compound  space group  case  method  remark  result
In5Ga3Te4Se4  P3m1  at 4 GPa  B1WC  -  calculated VBM–CBM gap 0.7 eV
ZnTl3AsSe4  P1  -1% biaxial strain in the (001) plane  CHGNet 0.3.0 (machine-learned potential)  doubtful: it relaxed to a cell whose proportions differ from the given one's by over 8%  V/N 30 Å^3/atom